Simulation summary

Task: estimate the PET-OMat-S (machine-learned potential) result for CdHgMn2Te4 (P3m1) (remark: not the ground state).
Answer: incompressibility 35 GPa

Q: What does MACE-MPA-0 (machine-learned potential) give for K2ZrRuO6 (Amm2)?
A: The incompressibility is 50 GPa.